aqueous [Pd(H2O)4]²⁺, square planar, singlet
functional: B3LYP-D4/C-PCM with no outer waters
Pd–OH2 bond length: 2.039 Å